First-principles data

[r2SCAN on r2SCAN+rVV10 geometries] hydroxylated monoclinic HfO2(-111) surface (2.3 terminal OH/nm², 2.3 bridging OH/nm²), reacted W(NtBu)2(NMe2)2 (turned into C12H31N4OW (with OH from the slab, on Hf and O)), coverage = 0.57/nm2 (remark: other products may be lower): ΔE_vac relative to the adsorbate-free surface = -0.69 eV